Relaxed structures from a DFT study of Al on Si's site at the 90° Shockley partial in Si (Fd-3m)

They can include metastable forms and reference structures, such as a clean host or a free molecule. Learned potentials proposed many of the starting structures, and made any amorphous part.

The defect in the dipole's cell (AlSi575, net moment 1 μB), relaxed in r2SCAN:
576
Lattice="18.8433 -18.9121 -0.0004 21.0148 18.9121 -0.0003 0 0 15.3992" pbc="T T T"
Si 16.452 -12.988 0.048
Si 23.082 -12.993 0.044
Si 18.668 -12.203 0.04
Si 25.255 -12.16 0.036
Si 11.929 -9.843 0.033
Si 14.169 -9.044 0
Si 9.705 -5.783 0.047
Si 26.256 9.06 0
Si 28.494 9.863 0.033
Si 15.164 12.166 0.03
Si 21.751 12.213 0.037
Si 17.334 13.005 0.037
Si 23.966 13 0.047
Si 21.004 -16.151 0.101
Si 16.549 -15.349 0.091
Si 7.474 -6.651 0.052
Si 9.695 -3.368 0.067
Si 31.77 -2.874 0.114
Si 5.063 -2.746 0.108
Si 35.35 2.761 0.101
Si 8.648 2.896 0.128
Si 30.718 3.399 0.077
Si 4.338 3.567 0.101
Si 30.712 5.811 0.053
Si 32.947 6.67 0.051
Si 17.227 15.359 0.089
Si 23.866 15.359 0.09
Si 19.408 16.162 0.093
Si 37.917 -0.397 0.174
Si 2.474 0.404 0.19
Si 35.643 0.401 0.226
Si 4.734 -0.391 0.26
Si 9.091 0.618 0.533
Si 31.31 -0.603 0.573
Si 11.362 0.628 1.422
Si 29.045 -0.618 1.462
Si 15.749 -0.395 1.688
Si 24.66 0.409 1.718
Si 26.368 -5.929 1.846
Si 26.427 -3.592 1.812
Si 13.15 -3.471 1.822
Si 19.9 -3.542 1.828
Si 28.64 -2.905 1.794
Si 15.452 -2.74 1.817
Si 22.135 -2.736 1.82
Si 22.405 -0.386 1.764
Si 18.013 0.394 1.751
Si 18.29 2.743 1.812
Si 24.971 2.754 1.826
Si 11.777 2.909 1.782
Si 20.526 3.55 1.825
Si 27.27 3.493 1.837
Si 13.992 3.594 1.8
Si 14.054 5.932 1.84
Si 15.293 -9.836 1.929
Si 21.945 -9.846 1.917
Si 28.521 -9.8 1.864
Si 17.525 -9.054 1.917
Si 24.141 -9.04 1.907
Si 30.738 -6.792 1.861
Si 17.559 -6.691 1.875
Si 24.162 -6.697 1.867
Si 13.086 -5.851 1.878
Si 19.791 -5.901 1.867
Si 20.633 5.909 1.864
Si 27.336 5.872 1.886
Si 16.26 6.701 1.862
Si 22.866 6.701 1.875
Si 9.686 6.796 1.859
Si 16.281 9.045 1.902
Si 22.898 9.064 1.916
Si 11.905 9.805 1.864
Si 25.129 9.849 1.929
Si 18.476 9.855 1.913
Si 17.691 -16.141 2.022
Si 19.889 -15.35 2.018
Si 13.089 -13.013 1.981
Si 19.784 -12.994 1.97
Si 15.316 -12.207 1.967
Si 21.982 -12.2 1.963
Si 10.814 -9.019 1.959
Si 10.827 -6.615 1.96
Si 32.915 -5.98 1.96
Si 6.316 -5.882 1.981
Si 32.851 -3.647 2.025
Si 6.243 -3.511 2.019
Si 34.981 -2.757 2.03
Si 8.464 -2.647 2.028
Si 31.955 2.663 2.031
Si 5.438 2.769 2.036
Si 34.176 3.527 2.017
Si 7.567 3.659 2.04
Si 7.508 5.991 1.967
Si 29.593 6.641 1.965
Si 29.608 9.044 1.962
Si 18.437 12.21 1.956
Si 25.105 12.22 1.966
Si 20.635 13.004 1.967
Si 20.526 15.36 2.012
Si 22.725 16.153 2.021
Si 1.397 -0.4 2.103
Si 38.996 0.409 2.096
Si 34.609 -0.41 2.195
Si 5.805 0.422 2.207
Si 8.085 -0.31 2.391
Si 32.33 0.327 2.415
Si 12.377 -0.303 3.417
Si 28.042 0.317 3.45
Si 25.75 -0.396 3.608
Si 14.673 0.405 3.59
Si 29.649 -3.75 3.741
Si 16.553 -3.537 3.749
Si 23.202 -3.531 3.748
Si 18.814 -2.75 3.749
Si 25.423 -2.74 3.727
Si 12.026 -2.644 3.739
Si 19.083 -0.399 3.688
Si 21.336 0.41 3.695
Si 15.001 2.748 3.717
Si 28.398 2.661 3.749
Si 21.61 2.762 3.75
Si 17.224 3.536 3.741
Si 10.774 3.756 3.733
Si 18.638 -9.84 3.847
Si 25.226 -9.826 3.836
Si 27.423 -9.052 3.791
Si 14.169 -9.044 3.849
Si 20.853 -9.048 3.837
Si 14.198 -6.664 3.808
Si 20.884 -6.69 3.796
Si 27.425 -6.732 3.774
Si 29.644 -6.055 3.774
Si 16.453 -5.9 3.795
Si 23.099 -5.887 3.787
Si 23.871 3.552 3.756
Si 17.327 5.891 3.781
Si 23.97 5.914 3.798
Si 10.78 6.061 3.772
Si 13 6.737 3.77
Si 19.541 6.698 3.794
Si 26.224 6.683 3.814
Si 13.003 9.057 3.79
Si 19.571 9.058 3.833
Si 15.199 9.833 3.831
Si 21.786 9.851 3.845
Si 21.006 -16.151 3.95
Si 16.554 -15.346 3.939
Si 16.455 -12.986 3.897
Si 23.083 -12.992 3.893
Si 18.671 -12.2 3.889
Si 25.255 -12.16 3.886
Si 11.929 -9.843 3.882
Si 7.473 -6.647 3.902
Si 9.705 -5.782 3.897
Si 9.695 -3.367 3.917
Si 30.728 3.387 3.92
Si 30.717 5.804 3.899
Si 32.949 6.67 3.9
Si 26.254 9.063 3.852
Si 28.492 9.868 3.884
Si 15.168 12.168 3.878
Si 21.752 12.211 3.886
Si 17.341 13.002 3.888
Si 23.967 12.999 3.896
Si 17.24 15.355 3.943
Si 23.867 15.359 3.939
Si 19.416 16.162 3.947
Si 31.776 -2.888 3.968
Si 5.064 -2.746 3.956
Si 37.942 -0.392 4.035
Si 2.478 0.404 4.033
Si 35.357 2.761 3.952
Si 8.647 2.896 3.977
Si 4.339 3.568 3.95
Si 4.735 -0.391 4.104
Si 35.685 0.405 4.093
Si 31.332 -0.612 4.391
Si 9.089 0.618 4.383
Si 29.068 -0.618 5.296
Si 11.36 0.627 5.272
Si 15.748 -0.395 5.542
Si 28.648 -2.901 5.642
Si 22.421 -0.385 5.61
Si 18.012 0.395 5.608
Si 24.684 0.407 5.558
Si 11.777 2.908 5.632
Si 13.992 3.594 5.65
Si 28.521 -9.8 5.713
Si 30.739 -6.79 5.709
Si 17.56 -6.689 5.724
Si 24.165 -6.694 5.716
Si 19.793 -5.899 5.716
Si 26.371 -5.926 5.694
Si 13.085 -5.85 5.728
Si 26.434 -3.587 5.658
Si 13.15 -3.47 5.673
Si 19.902 -3.54 5.677
Si 15.451 -2.739 5.668
Si 22.138 -2.734 5.669
Si 18.289 2.744 5.665
Si 24.977 2.753 5.674
Si 27.277 3.487 5.682
Si 20.525 3.551 5.679
Si 14.054 5.932 5.69
Si 20.632 5.91 5.717
Si 27.34 5.868 5.733
Si 16.262 6.697 5.709
Si 22.865 6.702 5.729
Si 9.686 6.796 5.708
Si 16.284 9.039 5.747
Si 11.905 9.806 5.713
Si 13.092 -13.011 5.829
Si 19.787 -12.991 5.82
Si 15.319 -12.205 5.816
Si 21.985 -12.197 5.812
Si 15.295 -9.834 5.778
Si 21.948 -9.843 5.767
Si 17.527 -9.052 5.766
Si 10.814 -9.018 5.808
Si 24.143 -9.038 5.756
Si 10.827 -6.614 5.81
Si 32.919 -5.985 5.809
Si 6.315 -5.881 5.832
Si 7.507 5.99 5.817
Si 29.595 6.643 5.808
Si 29.608 9.045 5.807
Si 22.897 9.065 5.768
Si 18.478 9.852 5.763
Si 25.128 9.85 5.782
Si 18.441 12.207 5.806
Si 25.104 12.221 5.818
Si 20.639 13.002 5.816
Si 17.697 -16.138 5.87
Si 19.893 -15.346 5.867
Si 32.861 -3.653 5.877
Si 6.241 -3.51 5.87
Si 34.988 -2.757 5.878
Si 8.463 -2.646 5.878
Si 39.03 0.415 5.944
Si 31.962 2.66 5.876
Si 5.436 2.769 5.886
Si 34.182 3.529 5.865
Si 7.566 3.659 5.889
Si 20.534 15.358 5.862
Si 22.73 16.153 5.871
Si 1.417 -0.398 5.953
Si 34.624 -0.409 6.043
Si 5.799 0.422 6.058
Si 8.081 -0.31 6.241
Si 32.342 0.32 6.237
Si 12.375 -0.303 7.268
Si 28.067 0.316 7.297
Si 14.67 0.406 7.44
Si 19.094 -0.399 7.539
Si 25.77 -0.396 7.454
Si 21.354 0.408 7.545
Si 27.423 -9.051 7.64
Si 20.887 -6.688 7.645
Si 27.428 -6.731 7.622
Si 29.647 -6.053 7.623
Si 16.455 -5.898 7.644
Si 23.101 -5.886 7.636
Si 29.657 -3.747 7.589
Si 16.555 -3.536 7.599
Si 23.206 -3.529 7.596
Si 18.818 -2.749 7.599
Si 25.429 -2.739 7.575
Si 12.025 -2.644 7.59
Si 14.999 2.749 7.567
Si 28.408 2.663 7.597
Si 21.615 2.761 7.6
Si 17.222 3.539 7.593
Si 23.877 3.547 7.607
Si 10.773 3.756 7.583
Si 17.325 5.895 7.633
Si 23.974 5.911 7.649
Si 10.779 6.06 7.621
Si 12.998 6.737 7.62
Si 19.539 6.7 7.645
Si 13.001 9.057 7.64
Si 16.46 -12.982 7.746
Si 23.082 -12.992 7.744
Si 18.674 -12.197 7.738
Si 25.255 -12.159 7.735
Si 11.932 -9.839 7.731
Si 18.64 -9.838 7.696
Si 25.226 -9.826 7.686
Si 14.171 -9.041 7.699
Si 20.855 -9.046 7.686
Si 14.2 -6.662 7.657
Si 9.704 -5.783 7.747
Si 30.72 5.815 7.741
Si 26.228 6.677 7.664
Si 32.953 6.676 7.748
Si 19.57 9.059 7.685
Si 26.256 9.059 7.702
Si 15.203 9.821 7.676
Si 21.785 9.852 7.697
Si 28.493 9.864 7.733
Si 15.176 12.149 7.719
Si 21.751 12.213 7.738
Si 17.343 12.999 7.736
Si 23.966 13.001 7.748
Si 21.005 -16.151 7.801
Si 16.56 -15.341 7.788
Si 7.473 -6.65 7.752
Si 9.694 -3.367 7.767
Si 31.788 -2.89 7.816
Si 5.063 -2.746 7.809
Si 35.367 2.767 7.798
Si 8.646 2.896 7.827
Si 30.733 3.406 7.756
Si 4.338 3.568 7.801
Si 17.244 15.353 7.792
Si 23.867 15.36 7.792
Si 19.42 16.161 7.793
Si 37.967 -0.391 7.87
Si 2.475 0.404 7.892
Si 35.726 0.413 7.921
Si 4.734 -0.391 7.961
Si 31.365 -0.608 8.229
Si 9.088 0.618 8.232
Si 29.104 -0.627 9.141
Si 11.359 0.628 9.122
Si 15.748 -0.395 9.389
Si 24.714 0.402 9.413
Si 26.371 -5.928 9.542
Si 26.438 -3.589 9.504
Si 13.15 -3.47 9.522
Si 19.907 -3.538 9.527
Si 28.653 -2.906 9.493
Si 15.451 -2.739 9.517
Si 22.144 -2.734 9.519
Si 22.44 -0.387 9.465
Si 18.012 0.395 9.453
Si 18.289 2.744 9.514
Si 24.986 2.75 9.526
Si 11.776 2.909 9.482
Si 27.287 3.481 9.534
Si 13.991 3.595 9.5
Si 20.526 3.551 9.527
Si 14.053 5.933 9.54
Si 15.3 -9.826 9.628
Si 21.947 -9.844 9.616
Si 28.519 -9.802 9.563
Si 17.531 -9.047 9.616
Si 24.143 -9.039 9.606
Si 30.735 -6.789 9.562
Si 17.564 -6.686 9.574
Si 24.165 -6.695 9.565
Si 32.926 -6.01 9.645
Si 19.797 -5.897 9.566
Si 13.086 -5.85 9.578
Si 20.632 5.91 9.566
Si 27.344 5.864 9.584
Si 16.259 6.702 9.563
Si 22.865 6.701 9.577
Si 9.685 6.795 9.558
Si 16.28 9.046 9.604
Si 22.898 9.065 9.617
Si 11.902 9.807 9.563
Si 25.129 9.85 9.63
Si 18.476 9.855 9.615
Si 17.691 -16.14 9.723
Si 19.889 -15.348 9.718
Si 13.104 -12.994 9.678
Si 19.785 -12.992 9.67
Si 15.327 -12.194 9.665
Si 21.983 -12.199 9.662
Si 10.815 -9.018 9.658
Si 10.827 -6.614 9.659
Si 6.316 -5.883 9.682
Si 32.869 -3.691 9.71
Si 6.242 -3.511 9.72
Si 34.982 -2.756 9.717
Si 8.464 -2.647 9.729
Si 31.982 2.7 9.695
Si 5.436 2.768 9.737
Si 34.194 3.552 9.708
Si 7.566 3.659 9.739
Si 7.506 5.99 9.667
Si 29.599 6.639 9.658
Si 29.61 9.042 9.658
Si 18.437 12.209 9.659
Si 25.104 12.221 9.667
Si 20.635 13.005 9.669
Si 20.528 15.361 9.715
Si 22.726 16.154 9.724
Si 1.403 -0.399 9.812
Si 34.659 -0.397 9.848
Si 39.007 0.411 9.807
Si 5.802 0.422 9.91
Si 32.425 0.387 10.017
Si 8.083 -0.31 10.092
Si 12.376 -0.303 11.117
Si 28.139 0.305 11.167
Si 25.808 -0.409 11.314
Si 14.671 0.406 11.289
Si 29.647 -3.757 11.445
Si 16.555 -3.536 11.448
Si 23.211 -3.531 11.446
Si 18.818 -2.749 11.447
Si 25.438 -2.748 11.427
Si 12.025 -2.644 11.439
Si 19.091 -0.399 11.384
Si 21.349 0.409 11.387
Si 14.999 2.749 11.416
Si 28.427 2.661 11.449
Si 21.615 2.761 11.448
Si 17.222 3.538 11.441
Si 10.773 3.757 11.433
Si 18.639 -9.839 11.546
Si 25.221 -9.831 11.536
Si 27.417 -9.059 11.49
Si 14.172 -9.041 11.549
Si 20.854 -9.048 11.537
Si 14.2 -6.662 11.507
Si 20.887 -6.689 11.495
Si 27.417 -6.742 11.472
Si 29.629 -6.059 11.475
Si 16.455 -5.898 11.494
Si 23.102 -5.888 11.486
Si 23.878 3.548 11.453
Si 17.325 5.895 11.483
Si 23.974 5.912 11.496
Si 10.779 6.062 11.471
Si 12.998 6.739 11.47
Si 19.539 6.7 11.494
Si 26.228 6.679 11.51
Si 13 9.059 11.49
Si 19.57 9.059 11.535
Si 15.197 9.834 11.534
Si 21.785 9.852 11.546
Si 16.551 -15.346 11.64
Si 16.455 -12.985 11.597
Si 23.08 -12.994 11.594
Si 18.671 -12.2 11.589
Si 25.252 -12.163 11.586
Si 11.932 -9.839 11.581
Si 7.474 -6.65 11.602
Si 9.705 -5.783 11.597
Si 9.695 -3.368 11.617
Si 31.781 -2.928 11.612
Si 30.75 3.397 11.602
Si 30.725 5.81 11.593
Si 32.954 6.677 11.597
Si 26.256 9.06 11.55
Si 28.494 9.863 11.583
Si 15.164 12.168 11.583
Si 21.751 12.212 11.587
Si 17.335 13.006 11.588
Si 23.966 13 11.598
Si 17.231 15.36 11.639
Si 23.866 15.36 11.641
Si 19.41 16.164 11.647
Si 21.003 -16.152 11.652
Si 5.063 -2.746 11.658
Si 37.929 -0.391 11.74
Si 2.475 0.403 11.742
Si 35.351 2.766 11.65
Si 8.647 2.896 11.677
Si 4.337 3.566 11.651
Si 4.734 -0.391 11.811
Si 35.664 0.407 11.791
Al 31.339 -0.58 11.995
Si 9.089 0.618 12.083
Si 11.36 0.628 12.971
Si 29.036 -0.613 13.122
Si 15.748 -0.395 13.238
Si 24.7 0.402 13.247
Si 22.43 -0.387 13.302
Si 18.012 0.395 13.301
Si 11.777 2.909 13.332
Si 13.992 3.595 13.349
Si 28.518 -9.801 13.413
Si 30.732 -6.791 13.408
Si 17.561 -6.689 13.424
Si 24.16 -6.701 13.417
Si 13.086 -5.85 13.428
Si 19.795 -5.9 13.415
Si 26.365 -5.936 13.396
Si 26.431 -3.601 13.364
Si 13.15 -3.47 13.372
Si 19.905 -3.54 13.375
Si 28.641 -2.907 13.351
Si 15.452 -2.739 13.367
Si 22.143 -2.735 13.366
Si 18.289 2.744 13.362
Si 24.984 2.75 13.37
Si 27.285 3.485 13.376
Si 20.526 3.55 13.375
Si 14.054 5.933 13.39
Si 20.633 5.91 13.414
Si 27.343 5.867 13.43
Si 16.26 6.701 13.412
Si 22.866 6.701 13.425
Si 9.685 6.795 13.408
Si 11.902 9.806 13.413
Si 13.09 -13.006 13.529
Si 19.783 -12.994 13.52
Si 15.318 -12.204 13.516
Si 21.981 -12.201 13.513
Si 15.295 -9.833 13.478
Si 21.944 -9.847 13.467
Si 17.527 -9.052 13.466
Si 10.815 -9.019 13.508
Si 24.14 -9.043 13.457
Si 10.827 -6.615 13.51
Si 32.909 -5.979 13.514
Si 6.316 -5.883 13.532
Si 7.506 5.99 13.517
Si 29.599 6.637 13.508
Si 16.28 9.045 13.453
Si 29.61 9.041 13.508
Si 22.898 9.065 13.466
Si 25.129 9.85 13.479
Si 18.475 9.856 13.464
Si 18.436 12.211 13.506
Si 25.105 12.221 13.517
Si 20.635 13.004 13.517
Si 17.689 -16.14 13.572
Si 19.887 -15.35 13.568
Si 32.833 -3.647 13.563
Si 6.242 -3.511 13.57
Si 34.964 -2.756 13.571
Si 8.464 -2.647 13.578
Si 31.951 2.692 13.588
Si 5.436 2.768 13.587
Si 34.18 3.534 13.566
Si 7.566 3.659 13.59
Si 20.526 15.359 13.563
Si 22.725 16.153 13.573
Si 1.401 -0.4 13.66
Si 34.549 -0.416 13.716
Si 39.005 0.411 13.655
Si 5.802 0.422 13.759
Si 8.083 -0.31 13.942
Si 32.263 0.381 14.025
Si 12.377 -0.303 14.966
Si 27.996 0.33 15.033
Si 14.672 0.406 15.138
Si 19.09 -0.4 15.231
Si 25.722 -0.402 15.177
Si 21.348 0.408 15.234
Si 27.422 -9.052 15.342
Si 20.882 -6.692 15.346
Si 27.425 -6.733 15.324
Si 29.645 -6.057 15.326
Si 16.454 -5.9 15.344
Si 23.096 -5.891 15.337
Si 29.647 -3.752 15.296
Si 16.555 -3.537 15.298
Si 23.199 -3.535 15.298
Si 18.817 -2.75 15.296
Si 25.42 -2.749 15.278
Si 12.026 -2.644 15.289
Si 15 2.749 15.266
Si 28.39 2.669 15.306
Si 21.615 2.76 15.296
Si 17.223 3.538 15.291
Si 23.877 3.548 15.3
Si 10.774 3.757 15.283
Si 17.326 5.895 15.332
Si 23.974 5.912 15.345
Si 10.78 6.061 15.321
Si 12.999 6.738 15.319
Si 19.54 6.7 15.343
Si 13.001 9.057 15.339
Si 18.636 -9.842 15.397
Si 25.225 -9.827 15.386
Si 20.851 -9.051 15.387
Si 14.199 -6.664 15.357
Si 26.228 6.679 15.36
Si 19.57 9.059 15.383
Si 15.197 9.832 15.383
Si 21.785 9.852 15.395
